With r²SCAN, we obtain for iron on the indium site with added hydrogen near the interface of a-HfO2 on a-In2O3 (3.0 Å into the a-In2O3 from interface 1) (remark: one site in one model; a metastable level in HSE06; the glass itself may hold the carrier; includes a wider rearrangement of the stack; involves a charge at which the stack's own anions bond to each other; not checked against measurements) a thermodynamic charge-state transition energy (+3/+2) measured from the valence band top of amorphous In2O3 of 0.11 eV.